r2SCAN+rVV10 predicts that HfO2:Y (Pca2₁, 12.5% cation-site substitution, 3.12% of O sites vacant for charge balance) ((001) film at 0% biaxial strain, one quasi-random Hf28Y4O62 cell, uniform polarization reversal with the polar and spacer layers swapping roles) (remark: not checked against measurements) has a switching barrier of 50.2 meV per formula unit, an energy of the reversed state relative to the start, with the dopants left in place of 42.2 meV per formula unit and a spontaneous polarization (half the charge switched along c) of 42.7 μC/cm².
HSE06 on r2SCAN+rVV10 geometries predicts that polar orthorhombic (Pca21) HfO2 with Ca on 6.25% of the cation sites and compensating vacancies on 3.12% of the O sites ((001) film at -2% biaxial strain, one quasi-random Hf30Ca2O62 cell, uniform polarization reversal with oxygen crossing the cation planes, through Pbcm) (remark: not checked against measurements) has a switching barrier of 151.1 meV per formula unit.
r²SCAN predicts that wurtzite ZnO with Li on 4.17% of the cation sites and Sc on 4.17% of the cation sites (stress-free, one quasi-random Zn44Li2Sc2O48 cell, uniform polarization reversal through the layered hexagonal structure) (remark: not checked against measurements) has a switching barrier of 90.8 meV per formula unit, an energy of the reversed state relative to the start, with the dopants left in place of -0.1 meV per formula unit and a spontaneous polarization (half the charge switched along c) of 83.3 μC/cm².
r²SCAN predicts that ZrO2:La (Pca2₁, 6.25% cation-site substitution, 1.56% of O sites vacant for charge balance) ((001) film at +1% biaxial strain, one quasi-random Zr30La2O63 cell, uniform polarization reversal through the tetragonal structure) (remark: not checked against measurements; the tetragonal structure is distorted) has a switching barrier of 39.1 meV per formula unit, an energy of the reversed state relative to the start, with the dopants left in place of 35.2 meV per formula unit and a spontaneous polarization (half the charge switched along c) of 39.6 μC/cm².
HSE06 on r2SCAN+rVV10 geometries gives wurtzite Zn0.67Mg0.33O doped with Sc (4.17% of cation sites), charge-compensated by cation vacancies (2.08% of cation sites) (stress-free, one quasi-random Zn29Mg16Sc2O48 cell, uniform polarization reversal through the layered hexagonal structure) (remark: not checked against measurements) a switching barrier of 39.4 meV per formula unit.
HSE06 on r2SCAN+rVV10 geometries predicts that polar orthorhombic HfO2 (space group Pca2_1) with 6.25% of the cations replaced by La and 6.25% by Nb ((001) film at -2% biaxial strain, one quasi-random Hf28La2Nb2O64 cell, uniform polarization reversal through the tetragonal structure) (remark: not checked against measurements) has a switching barrier of 49.1 meV per formula unit.
HSE06 on r2SCAN+rVV10 geometries gives HfO2:La (Pca2₁, 6.25% cation-site substitution, 1.56% of O sites vacant for charge balance) ((001) film at 0% biaxial strain, one quasi-random Hf30La2O63 cell, uniform polarization reversal with the polar and spacer layers swapping roles) (remark: not checked against measurements; may be too low, as this method's own top may lie elsewhere) a switching barrier of 36.4 meV per formula unit.
HSE06 on r2SCAN+rVV10 geometries predicts that Y- and H-doped o-HfO2 (Pca2₁), Y on 3.12% of cation sites and H on 1.56% of anion sites (stress-free, one quasi-random Hf31YO63H cell, uniform polarization reversal through the tetragonal structure) (remark: not checked against measurements) has a switching barrier of 73.7 meV per formula unit.
r2SCAN+rVV10 predicts that wurtzite Zn0.67Mg0.33O doped with In (12.5% of cation sites), charge-compensated by cation vacancies (6.25% of cation sites) (stress-free, one quasi-random Zn23Mg16In6O48 cell, uniform polarization reversal through the layered hexagonal structure) (remark: not checked against measurements) has a switching barrier of 8.5 meV per formula unit, an energy of the reversed state relative to the start, with the dopants left in place of 1.0 meV per formula unit and a spontaneous polarization (half the charge switched along c) of 52.6 μC/cm².
r2SCAN+rVV10 predicts that polar orthorhombic (Pca21) HfO2 with Gd on 6.25% of the cation sites and compensating vacancies on 1.56% of the O sites ((001) film at -1% biaxial strain, one quasi-random Hf30Gd2O63 cell, uniform polarization reversal with the polar and spacer layers swapping roles) (remark: not checked against measurements) has a switching barrier of 70.5 meV per formula unit, an energy of the reversed state relative to the start, with the dopants left in place of 22.5 meV per formula unit and a spontaneous polarization (half the charge switched along c) of 52.5 μC/cm².
r²SCAN predicts that hexagonal wurtzite Zn0.67Mg0.33O with 4.17% anion-site Se doping (stress-free, one quasi-random Zn32Mg16O46Se2 cell, uniform polarization reversal through the layered hexagonal structure) (remark: not checked against measurements) has a switching barrier of 86.8 meV per formula unit, an energy of the reversed state relative to the start, with the dopants left in place of 8.6 meV per formula unit and a spontaneous polarization (half the charge switched along c) of 79.5 μC/cm².
r²SCAN gives polar orthorhombic (Pca21) Hf0.5Zr0.5O2 with Er on 6.25% of the cation sites and compensating vacancies on 1.56% of the O sites ((111) film at 0% biaxial strain, one quasi-random Hf15Zr15Er2O63 cell, uniform polarization reversal with oxygen crossing the cation planes, through Pbcm) (remark: not checked against measurements) a switching barrier of 160.2 meV per formula unit, an energy of the reversed state relative to the start, with the dopants left in place of 3.5 meV per formula unit and a spontaneous polarization (half the charge switched along c) of 67.6 μC/cm².
GGA-PBEsol gives polar orthorhombic HfO2 (space group Pca2_1) with 6.25% of the cations replaced by Y and 6.25% by Ta ((001) film at 0% biaxial strain, one quasi-random Hf28Y2Ta2O64 cell, uniform polarization reversal with the polar and spacer layers swapping roles) (remark: not checked against measurements) a switching barrier of 67.4 meV per formula unit, an energy of the reversed state relative to the start, with the dopants left in place of -1.8 meV per formula unit and a spontaneous polarization (half the charge switched along c) of 53.8 μC/cm².
GGA-PBEsol predicts that ZrO2:Er (Pca2₁, 6.25% cation-site substitution, 1.56% of O sites vacant for charge balance) ((111) film at +2% biaxial strain, one quasi-random Zr30Er2O63 cell, uniform polarization reversal with oxygen crossing the cation planes, through Pbcm) (remark: not checked against measurements) has a switching barrier of 150.0 meV per formula unit, an energy of the reversed state relative to the start, with the dopants left in place of -3.0 meV per formula unit and a spontaneous polarization (half the charge switched along c) of 70.2 μC/cm².
r2SCAN+rVV10 predicts that Ti-doped polar orthorhombic HfO2 (Pca2₁) with Ti on 6.25% of cation sites ((001) film at 0% biaxial strain, one quasi-random Hf30Ti2O64 cell, uniform polarization reversal with the polar and spacer layers swapping roles) (remark: not checked against measurements) has a switching barrier of 51.8 meV per formula unit, an energy of the reversed state relative to the start, with the dopants left in place of 0.0 meV per formula unit and a spontaneous polarization (half the charge switched along c) of 53.9 μC/cm².
r2SCAN+rVV10 gives polar orthorhombic ZrO2 (space group Pca2_1) with 6.25% of the cations replaced by Ca and 12.5% by Ta (stress-free, one quasi-random Zr26Ta4Ca2O64 cell, lowest unconstrained path found for polarization reversal in 32 formula units) (remark: not checked against measurements) a switching barrier of 23.5 meV per formula unit.
HSE06 on r2SCAN+rVV10 geometries gives Sc- and Cl-doped o-Hf0.5Zr0.5O2 (Pca2₁), Sc on 6.25% of cation sites and Cl on 3.12% of anion sites (stress-free, one quasi-random Hf15Zr15Sc2O62Cl2 cell, uniform polarization reversal with the polar and spacer layers swapping roles) (remark: not checked against measurements; may be too low, as this method's own top may lie elsewhere) a switching barrier of 42.0 meV per formula unit.
LDA gives wurtzite-type AlN with zinc substituted on 8.33% and hafnium on 8.33% of the cation sites ((0001) film at -1% biaxial strain, one quasi-random Al40Zn4Hf4N48 cell, lowest unconstrained path found for polarization reversal in 48 formula units) (remark: not checked against measurements) a switching barrier of 91.3 meV per formula unit.
GGA-PBEsol gives polar orthorhombic ZrO2 (space group Pca2_1) with 3.12% of the cations replaced by Zn and 3.12% by Mo (stress-free, one quasi-random Zr30ZnMoO64 cell, lowest unconstrained path found for polarization reversal in 32 formula units) (remark: not checked against measurements) a switching barrier of 18.0 meV per formula unit.
LDA gives wurtzite-type Al0.67Sc0.33N with zinc substituted on 8.33% and silicon on 8.33% of the cation sites (stress-free, one quasi-random Al24Sc16Si4Zn4N48 cell, lowest unconstrained path found for polarization reversal in 48 formula units) (remark: not checked against measurements) a switching barrier of 57.2 meV per formula unit.
r2SCAN+rVV10 gives Ti-doped polar orthorhombic HfO2 (Pca2₁) with Ti on 12.5% of cation sites ((111) film at 0% biaxial strain, one quasi-random Hf28Ti4O64 cell, uniform polarization reversal through the tetragonal structure) (remark: not checked against measurements; the tetragonal structure is distorted) a switching barrier of 65.6 meV per formula unit, an energy of the reversed state relative to the start, with the dopants left in place of 2.4 meV per formula unit, a spontaneous polarization (half the charge switched along c) of 54.5 μC/cm² and a spontaneous polarization (normal to the film) of 31.8 μC/cm².
r2SCAN+rVV10 predicts that wurtzite-type AlN with magnesium substituted on 16.7% and silicon on 16.7% of the cation sites ((0001) film at -3% biaxial strain, one quasi-random Al32Mg8Si8N48 cell, uniform polarization reversal through the layered hexagonal structure) (remark: not checked against measurements) has a switching barrier of 646.4 meV per formula unit, an energy of the reversed state relative to the start, with the dopants left in place of 0.6 meV per formula unit and a spontaneous polarization (half the charge switched along c) of 149.2 μC/cm².
LDA predicts that wurtzite-type GaN with strontium substituted on 12.5% and tin on 12.5% of the cation sites (stress-free, one quasi-random Ga36Sr6Sn6N48 cell, uniform polarization reversal through the layered hexagonal structure) (remark: not checked against measurements) has a switching barrier of 370.0 meV per formula unit, an energy of the reversed state relative to the start, with the dopants left in place of -6.2 meV per formula unit and a spontaneous polarization (half the charge switched along c) of 122.9 μC/cm².
r2SCAN+rVV10 predicts that polar orthorhombic Hf0.5Zr0.5O2 (space group Pca2_1) with 6.25% of the cations replaced by Ge and 6.25% by Ce (stress-free, one quasi-random Hf14Zr14Ge2Ce2O64 cell, uniform polarization reversal through the tetragonal structure) (remark: not checked against measurements; the path passes a structure below both polar states; probably an upper bound) has a switching barrier of 12.9 meV per formula unit.